B2 MgDy by DFT-r2SCAN => bulk modulus 42 GPa
AgBa₂O₃ (space group Immm) by DFT-PBEsol => bulk modulus 88 GPa
SnGe3O8 (space group Immm) by DFT-r2SCAN => bulk modulus 234 GPa
SnMg₂GeSb₄ (space group I4̄) by DFT-r2SCAN => bulk modulus 43 GPa